Calculated properties

Compound; Symmetry; System; Functional; Result
Ca2GeTe3; P-3m1; -; LDA; effective mass of electrons 0.39 mₑ
rocksalt PbSe; -; (110) biaxial strain, ε = -1.2%; GGA-PBEsol; lowest ω_opt(Γ) (< 0 if imaginary) 50.82 cm^-1